Simulation summary

At the r²SCAN (our DFT code, free layers: 2, k points: 12, layers: 6) level, oxygen adsorbed on Sc(0001) strained by +2.2% shows a ΔE$_{ads}$(O, θ = 1/4 ML) of -6.90 eV and a work function change at 1/4 ML of -0.05 eV.

At the PET-MAD (a learned potential) level, O adsorbed on monolayer Re on Pt/Au(111) under +2.9% strain shows a ΔE$_{ads}$(O, θ = 1/4 ML) of -6.26 eV, a differential O adsorption energy from 1/4 to 1/2 ML of -5.09 eV, a differential O adsorption energy from 1/2 to 1 ML of -2.76 eV and a perpendicular O vibrational frequency at 1/4 ML of 386 cm⁻¹.

According to PET-MAD (a learned potential), O* on the Ru(0001)-supported Mg monolayer with +10% applied strain has a ΔE$_{ads}$(O, θ = 1/4 ML) of -5.09 eV, a differential O adsorption energy from 1/4 to 1/2 ML of -4.95 eV, a differential O adsorption energy from 1/2 to 1 ML of -4.24 eV and a perpendicular O vibrational frequency at 1/4 ML of 364 cm⁻¹.

At the PET-MAD (a learned potential) level, O on a monolayer Os skin over an Ir interlayer on Os(0001) shows a ΔE$_{ads}$(O, θ = 1/4 ML) of -3.80 eV, a differential O adsorption energy from 1/4 to 1/2 ML of -3.14 eV, a differential O adsorption energy from 1/2 to 1 ML of -2.64 eV and a perpendicular O vibrational frequency at 1/4 ML of 502 cm⁻¹.

According to BEEF-vdW (Quantum ESPRESSO), oxygen on Fe(110) has a ΔE$_{ads}$(O, θ = 1/4 ML) of -3.26 eV, a differential O adsorption energy from 1/4 to 1/2 ML of -2.30 eV, a differential O adsorption energy from 1/2 to 1 ML of -1.41 eV and a work function change at 1/4 ML of 0.58 eV.

According to the mean of r²SCAN and BEEF-vdW, the aluminum (111) surface with adsorbed O atoms has a ΔE$_{ads}$(O, θ = 1/4 ML) of -4.46 eV, a differential O adsorption energy from 1/4 to 1/2 ML of -4.79 eV, a differential O adsorption energy from 1/2 to 1 ML of -5.11 eV, a work function change at 1/4 ML of -0.068 eV, a perpendicular O vibrational frequency at 1/4 ML of 373 cm⁻¹ and an energy of interchanging the first and second layers of the O-covered surface of 0.00 eV atom⁻¹.

At the BEEF-vdW (VASP) level, O* on the W(110)-supported Re monolayer shows a ΔE$_{ads}$(O, θ = 1/4 ML) of -3.27 eV and a perpendicular O vibrational frequency at 1/4 ML of 487 cm⁻¹.

According to HSE06 (our DFT code), oxygen adsorbed on Cu(111) strained by +1% has a ΔE$_{ads}$(O, θ = 1/4 ML) of -1.18 eV, a differential O adsorption energy from 1/4 to 1/2 ML of 0.121 eV and a differential O adsorption energy from 1/2 to 1 ML of 1.68 eV.